compound  case  theory  remark  result
amorphous In-Ga-Zn oxide (In:Ga:Zn = 3:1:1)  In atom (bonded to 4 O and 1 H; to 5 O without the defect; 2.04 Å from the defect) at an O vacancy holding one H (charge +1; as H on metal; the missing O was bonded to 2 In and 1 Zn; nearest metals In at 1.9 Å, In at 2.2 Å, Zn at 3.0 Å, Ga at 3.2 Å and In at 3.7 Å)  HSE06 on r²SCAN geometries  such values missed their lab check, which had only other elements; a learned potential made the glass; includes a lasting rearrangement of the glass  ¹¹⁵In nuclear quadrupole coupling constant (C_Q) 242 MHz
a-InGaZnO (In:Ga:Zn = 2:1:2)  In atom (bonded to 6 O at 2.11 to 2.26 Å), pristine, quenched model 4  HSE06 on r²SCAN geometries  such values missed their lab check, which had only other elements; a learned potential made the glass  ¹¹⁵In nuclear quadrupole coupling constant (C_Q) -57 MHz
a-InGaZnO (In:Ga:Zn = 2:1:1)  In atom (bonded to 5 O at 2.05 to 2.26 Å) (the higher in coupling of 2 such), pristine, quenched model 3  LAK on r²SCAN geometries  such values missed their lab check, which had only other elements; a learned potential made the glass  ¹¹⁵In nuclear quadrupole coupling constant (C_Q) 184 MHz
a-InGaZnO4 (low density, 4.75 g/cc)  In atom (bonded to 5 O; 3.41 Å from the defect) at an O vacancy (charge +2; the missing O was bonded to 2 In and 1 Ga; nearest metals Ga at 1.7 Å, In at 2.5 Å, In at 2.7 Å, Zn at 3.1 Å and In at 3.4 Å)  DFT (r2SCAN)  such values missed their lab check, which had only other elements; a learned potential made the glass  ¹¹⁵In nuclear quadrupole coupling constant (C_Q) -176 MHz; asymmetry parameter η of the electric field gradient tensor 0.72
a-InGaZnO (In:Ga:Zn = 10:1:1)  In atom (bonded to 5 O; 3.56 Å from the defect) at interstitial H (charge -1; as H on metal; nearest metals In at 1.8 Å, In at 2.1 Å, Ga at 2.9 Å, In at 3.6 Å and In at 3.7 Å)  LAK on r²SCAN geometries  such values missed their lab check, which had only other elements; a learned potential made the glass; usually not the lowest form at this charge  ¹¹⁵In nuclear quadrupole coupling constant (C_Q) 246 MHz
amorphous InGaO_x (In/Ga = 1/2)  In atom (bonded to 6 O at 2.09 to 2.24 Å), pristine, quenched model 1  LAK on r²SCAN geometries  such values missed their lab check, which had only other elements; a learned potential made the glass  ¹¹⁵In nuclear quadrupole coupling constant (C_Q) 167 MHz
amorphous In2O3 (a-In2O3)  In atom (bonded to 6 O; to 5 O without the defect; 3.42 Å from the defect) at an O vacancy holding one H (charge +1; as H on metal; the missing O was bonded to 4 In; nearest metals In at 1.8 Å, In at 2.6 Å, In at 2.6 Å, In at 3.6 Å and In at 3.6 Å)  LAK on r²SCAN geometries  such values missed their lab check, which had only other elements; a learned potential made the glass; includes a lasting rearrangement of the glass  ¹¹⁵In nuclear quadrupole coupling constant (C_Q) 343 MHz
a-InGaZnO (In:Ga:Zn = 3:2:1)  In atom (bonded to 6 O at 2.12 to 2.37 Å), pristine, quenched model 1  r²SCAN with semicore states  such values missed their lab check, which had only other elements; a learned potential made the glass  ¹¹⁵In nuclear quadrupole coupling constant (C_Q) 311 MHz
amorphous In-Ga-Zn oxide (In:Ga:Zn = 2:1:3)  In atom (bonded to 5 O; to 6 O without the defect; 3.76 Å from the defect) at an O vacancy (charge 0; the missing O was bonded to 1 In, 1 Ga and 2 Zn; nearest metals Zn at 1.7 Å, In at 1.7 Å, Ga at 2.0 Å, Zn at 2.4 Å and Zn at 3.5 Å)  DFT (r2SCAN)  such values missed their lab check, which had only other elements; a learned potential made the glass; it may ionize in a larger cell; includes a lasting rearrangement of the glass  ¹¹⁵In nuclear quadrupole coupling constant (C_Q) 145 MHz; asymmetry parameter η of the electric field gradient tensor 0.66
a-InGaZnO (In:Ga:Zn = 4:2:3)  In atom (bonded to 5 O; 2.52 Å from the defect) at an O vacancy holding one H (charge +1; as H on metal; the missing O was bonded to 2 In and 2 Ga; nearest metals Ga at 1.8 Å, Ga at 2.1 Å, In at 2.5 Å, In at 2.5 Å and Zn at 3.2 Å)  LAK on r²SCAN geometries  such values missed their lab check, which had only other elements; a learned potential made the glass  ¹¹⁵In nuclear quadrupole coupling constant (C_Q) -97 MHz
amorphous InGaO_x (In/Ga = 3/1)  In atom (bonded to 6 O; to 5 O without the defect; 3.90 Å from the defect) at an O vacancy (charge 0; the missing O was bonded to 3 In; nearest metals In at 1.7 Å, In at 2.0 Å, In at 2.1 Å, In at 3.7 Å and In at 3.7 Å)  HSE06 on r²SCAN geometries  such values missed their lab check, which had only other elements; a learned potential made the glass; the structure isn't a minimum in HSE06; it may ionize in a larger cell  ¹¹⁵In nuclear quadrupole coupling constant (C_Q) -446 MHz
a-InGaZnO (In:Ga:Zn = 1:4:1)  In atom (bonded to 5 O; 3.87 Å from the defect) at an O vacancy holding two H (charge +2; as one H on metal and a hydroxyl; the missing O was bonded to 3 Ga; nearest metals Ga at 1.8 Å, Ga at 2.4 Å, Ga at 2.8 Å, Ga at 2.9 Å and Ga at 3.1 Å)  DFT (r2SCAN)  such values missed their lab check, which had only other elements; a learned potential made the glass  ¹¹⁵In nuclear quadrupole coupling constant (C_Q) -290 MHz; asymmetry parameter η of the electric field gradient tensor 0.56
a-InGaZnO (In:Ga:Zn = 4:1:1)  In atom (with a share of the trapped electrons; neighbours O at 2.11, 2.15, 2.17 and 2.31 Å; nearest metal In at 2.97 Å; 2.84 Å from the defect) at interstitial H (charge -1; as a hydroxyl; nearest metals In at 2.4 Å, Zn at 2.6 Å, In at 2.8 Å, In at 2.8 Å and In at 3.1 Å)  HSE06 on r²SCAN geometries  such values missed their lab check, which had only other elements; a learned potential made the glass; metals trap two of the electrons, and in HSE06 such forms are almost never as stable as charge +1; includes a lasting rearrangement of the glass  ¹¹⁵In nuclear quadrupole coupling constant (C_Q) 297 MHz; asymmetry parameter η of the electric field gradient tensor 0.23
amorphous In-Zn oxide (In:Zn = 1:1)  In atom (bonded to 5 O; 3.91 Å from the defect) at an O vacancy (charge 0; the missing O was bonded to 1 In and 3 Zn; nearest metals In at 1.5 Å, Zn at 1.7 Å, Zn at 2.4 Å, Zn at 2.4 Å and In at 3.4 Å)  LAK on r²SCAN geometries  such values missed their lab check, which had only other elements; a learned potential made the glass  ¹¹⁵In nuclear quadrupole coupling constant (C_Q) 261 MHz
amorphous InGaO_x (In/Ga = 1/1)  In atom (bonded to 5 O; to 6 O without the defect; 2.29 Å from the defect) at an O vacancy (charge +2; the missing O was bonded to 1 In and 2 Ga; nearest metals Ga at 1.8 Å, In at 2.3 Å, Ga at 2.7 Å, Ga at 2.8 Å and In at 3.2 Å)  HSE06 on r²SCAN geometries  such values missed their lab check, which had only other elements; a learned potential made the glass; includes a lasting rearrangement of the glass  ¹¹⁵In nuclear quadrupole coupling constant (C_Q) 387 MHz
amorphous In-Ga-Zn oxide (In:Ga:Zn = 1:1:2)  In atom (with a share of the trapped electrons; neighbours O at 2.17, 2.18 and 2.28 Å; nearest metal Zn at 2.75 Å; 3.66 Å from the defect) at interstitial H (charge -1; as a hydroxyl; nearest metals Zn at 2.5 Å, Zn at 2.5 Å, Zn at 2.6 Å, Ga at 2.7 Å and In at 2.8 Å)  LAK on r²SCAN geometries  such values missed their lab check, which had only other elements; a learned potential made the glass; metals trap two of the electrons, and in HSE06 such forms are almost never as stable as charge +1; includes a lasting rearrangement of the glass  ¹¹⁵In nuclear quadrupole coupling constant (C_Q) -392 MHz; asymmetry parameter η of the electric field gradient tensor 0.37
amorphous InZnO_x (In/Zn = 5/1)  In atom (bonded to 5 O; 3.59 Å from the defect) at an O vacancy (charge 0; the missing O was bonded to 1 In and 2 Zn; nearest metals In at 1.7 Å, Zn at 1.7 Å, Zn at 2.6 Å, In at 3.5 Å and In at 3.6 Å)  DFT (r2SCAN)  such values missed their lab check, which had only other elements; a learned potential made the glass  ¹¹⁵In nuclear quadrupole coupling constant (C_Q) -107 MHz; asymmetry parameter η of the electric field gradient tensor 0.58
amorphous In-Ga-Zn oxide (In:Ga:Zn = 3:1:2)  In atom (bonded to 5 O at 2.04 to 2.27 Å), defect-free, quenched sample 2  DFT (r2SCAN)  such values missed their lab check, which had only other elements; a learned potential made the glass; the sign means little, as η is near 1  ¹¹⁵In nuclear quadrupole coupling constant (C_Q) 168 MHz; asymmetry parameter η of the electric field gradient tensor 0.90
a-InGaZnO (In:Ga:Zn = 2:2:1)  In atom (bonded to 5 O at 2.01 to 2.32 Å), pristine, quenched model 7  r²SCAN with semicore states  such values missed their lab check, which had only other elements; a learned potential made the glass; the sign means little, as η is near 1  ¹¹⁵In nuclear quadrupole coupling constant (C_Q) -266 MHz
amorphous InZnO_x (In/Zn = 1/2)  In atom (bonded to 6 O; to 5 O without the defect; 2.77 Å from the defect) at interstitial H (charge -1; as a hydroxyl; nearest metals In at 2.6 Å, Zn at 2.7 Å, In at 2.8 Å, Zn at 2.8 Å and Zn at 2.9 Å)  HSE06 on r²SCAN geometries  such values missed their lab check, which had only other elements; a learned potential made the glass; metals trap two of the electrons, and in HSE06 such forms are almost never as stable as charge +1; includes a lasting rearrangement of the glass  ¹¹⁵In nuclear quadrupole coupling constant (C_Q) -203 MHz
amorphous In-Ga oxide (In:Ga = 2:1)  In atom (bonded to 6 O at 2.08 to 2.31 Å), defect-free, quenched sample 1  HSE06 on r²SCAN geometries  such values missed their lab check, which had only other elements; a learned potential made the glass  ¹¹⁵In nuclear quadrupole coupling constant (C_Q) -136 MHz